DFT results

According to SOGGA, ordered BaS0.25Se0.75(11-20) surface (R-3m) (6.9 Å slab) has a valence band maximum below the vacuum level of 3.5 eV.
According to r²SCAN, HgZn2Te3(010) surface (Cc) (13.2 Å slab) has a valence band maximum below the vacuum level of 5.3 eV.